Simulation summary

NaYCoWO₆ (P2₁) was studied in HSE, where its theoretical least direct gap equals 3.76 eV and its theoretical band gap with spin-orbit coupling equals 3.64 eV.
Within r2SCAN+rVV10, Hf₂Sb₂S₇ (Imm2) is found to have a theoretical least direct gap of 1.27 eV and a theoretical band gap with spin-orbit coupling of 1.25 eV.
Within HSE, LiTlMnCl6 (P312) is found to have a theoretical least direct gap of 1.93 eV and a theoretical band gap with spin-orbit coupling of 1.94 eV.
Within HSE, K2AcScTe4 (P2/m) is found to have a theoretical least direct gap of 1.91 eV, a theoretical band gap with spin-orbit coupling of 1.61 eV and a theoretical least direct gap with spin-orbit coupling of 1.61 eV.
Within HSE, MnCl₂·4H₂O (P2₁/c) is found to have a theoretical least direct gap of 5.38 eV.
Within HSE, AlGeF5 (Immm) is found to have a theoretical least direct gap of 6.01 eV and a theoretical band gap with spin-orbit coupling of 5.19 eV.
LiLa₄AgO₈ (Cmmm) was studied in HSE, where its theoretical least direct gap equals 2.40 eV and its theoretical band gap with spin-orbit coupling equals 2.16 eV.
Within HSE, Rb₂HfBr₂Cl₄ (I4/mmm) is found to have a theoretical least direct gap of 4.80 eV, a theoretical band gap with spin-orbit coupling of 4.61 eV and a theoretical least direct gap with spin-orbit coupling of 4.61 eV.